Calculations on orthorhombic Ag5Mn in Cmmm with LDA yield a calculated band gap of 0.00 eV.

Calculations on monoclinic ordered Mg0.25Cd0.75S in P21/m with r²SCAN yield a calculated band gap of 1.10 eV.

Calculations on trigonal B2NAs in P3m1 with LDA yield a calculated band gap of 0.00 eV.

With WC, we obtain for monoclinic BiLi3O4 in P2/c a calculated band gap of 1.71 eV.

Calculations on tetragonal SnAg2BeS4 in I-42m with r2SCAN0 yield a calculated band gap of 2.53 eV.

Calculations on monoclinic CCl3F3Ge in C2/m (fixed CCl3F3Si cell) with B3PW91 yield a calculated band gap of 6.55 eV.

With HISS, we obtain for a freestanding sheet of NpSO5 a calculated band gap of 4.24 eV.

Calculations on monoclinic WCdSe4 in P2/c (fixed MgWSe4 cell) with PBEsol yield a calculated band gap of 0.00 eV.

With HSE06+D3(BJ), we obtain for GaSeBr7 in Pc (+2% uniaxial strain along [100], other dimensions held) a calculated band gap of 3.16 eV.

Calculations on orthorhombic BaSeI in Immm with HSE06 yield a calculated band gap of 3.18 eV.

With HSE06, we obtain for orthorhombic ordered MgS0.25Se0.5Te0.25 in C222 a calculated band gap of 3.20 eV.

With rVV10, we obtain for triclinic C10H4O2S4 in P-1 a calculated band gap of 0.83 eV.